{"formula": "UPdSb2", "sg": "P4/nmm", "xc": "r2SCAN", "density of states N(E) averaged over approximately EF ± 0.4 eV [states/eV per atom]": 1.151, "highest spin moment of any atom [μB]": 2.309}
{"formula": "Sc6Zr3SO2", "sg": "C2/m, #12", "xc": "TASK", "density of states N(E) averaged over approximately EF ± 0.4 eV [states/eV per atom]": 0.732}
{"formula": "D024 TiPt3", "sg": "P6_3/mmc, #194", "case": "(10-10) biaxial strain, ε = +1.5%", "xc": "SCAN", "density of states N(E) averaged over approximately EF ± 0.4 eV [states/eV per atom]": 0.537}
{"formula": "iron (Fe)", "sg": "Fm-3m, #225", "case": "parallel magnetic moments", "experiment": "Fe (γ, Fm-3m): ordered moment 0.7 μB (for Fe, neutron diffraction)", "xc": "r2SCAN", "density of states N(E) averaged over approximately EF ± 0.4 eV [states/eV per atom]": 0.865, "spin polarization P close to the Fermi level [%]": -69.26, "highest spin moment of any atom [μB]": 2.909}